First-principles data

| crystal | symmetry | theory | remark | result |
|---|---|---|---|---|
| BaPtRuGe2 | I-4m2 | PBEsol | - | volume per atom 21 Å³/atom |
| tetragonal barium metatitanate | - | r2SCAN | doubtful: two programs disagree under PBEsol | energy at which optical absorption first reaches 10 per micrometre 3.175 eV |